Calculations on L21 MnCo$_{2}$Ge with HISS yield a near-Fermi-level density of states (DOS, window half-width ≈ 0.2 eV) of 0.373 states/eV per atom, a spin polarization P close to the Fermi level of -51.00 % and a max. atomic spin moment m$_{s}$ of 4.212 μB. As measured, MnCo2Ge (Fm-3m) has an ordered moment of 3.6 μB (L21, for Mn).
Calculations on SnReS4 (C2/m) (at 4 GPa) with optB86b-vdW yield a near-Fermi-level density of states (DOS, window half-width ≈ 0.2 eV) of 0.617 states/eV per atom and a max. atomic spin moment m$_{s}$ of 0.000 μB.
With DFT-PBEsol, we obtain for SmTi$_{2}$FeN (P4/mmm, no. 123) (at 3 GPa) a near-Fermi-level density of states (DOS, window half-width ≈ 0.2 eV) of 2.523 states/eV per atom, a spin polarization P close to the Fermi level of 50.82 % and a max. atomic spin moment m$_{s}$ of 5.145 μB.
With HSE03, we obtain for La$_{2}$Rh$_{4}$FeP$_{3}$ (P$\bar{4}$m2, no. 115) a near-Fermi-level density of states (DOS, window half-width ≈ 0.2 eV) of 0.350 states/eV per atom, a spin polarization P close to the Fermi level of -30.81 % and a max. atomic spin moment m$_{s}$ of 3.290 μB.